Computed values

compound, symmetry, system, functional, remark, initial-state Al 2p binding-energy shift from the perfect crystal (one atom 1.9 Å from the defect's centre) [eV], initial-state Al 2p binding-energy shift from the perfect crystal (one atom 2.2 Å from the defect's centre) [eV], initial-state Al 2p binding-energy shift from the perfect crystal (one atom 2.5 Å from the defect's centre) [eV], initial-state Al 2p binding-energy shift from the perfect crystal (one atom 2.7 Å from the defect's centre) [eV]
α-Al2O3, R-3c, "F on O's site next to Hf on Al's site, charge -2", r2SCAN meta-GGA, "such values missed their lab check, which had only other elements", -1.18, -1.80, -1.42, -0.23